Computed values

According to r2SCAN+U, Fe3O4 [Cmcm] has a highest spin moment in any atom-centred sphere of 3.89 μB and an energy by which the best altermagnetic configuration is favored over the best non-altermagnetic one of -57 meV per magnetic atom. Experimentally, Fe3O4 (Fd-3m) has an ordered moment of 3.7 μB (powder, for Fe, 298 K, B (octahedral) site, room temperature uncertain).
According to r2SCAN meta-GGA, VCr3Al [Cm] has a highest spin moment in any atom-centred sphere of 2.43 μB.
At the r2SCAN+rVV10 level, Y2Se [P-3m1] shows a highest spin moment in any atom-centred sphere of 0.24 μB.
According to r2SCAN meta-GGA, La3Y2NpN6 [C2/m] has a highest spin moment in any atom-centred sphere of 2.63 μB.
At the r2SCAN+rVV10 level, LaTiSb2 [P4/nmm] shows a highest spin moment in any atom-centred sphere of 1.00 μB.
According to r2SCAN meta-GGA, CrLi$_3$H$_2$O$_2$ [Cmmm] has a highest spin moment in any atom-centred sphere of 2.15 μB.
At the r2SCAN meta-GGA level, Mn$_2$YS$_4$ [P$\bar{1}$] shows a highest spin moment in any atom-centred sphere of 4.17 μB and an energy by which the best altermagnetic configuration is favored over the best non-altermagnetic one of -19 meV per magnetic atom.
According to r2SCAN meta-GGA, Sn$_2$Ti$_4$Hf$_3$ [C2/m] has a highest spin moment in any atom-centred sphere of 0.73 μB.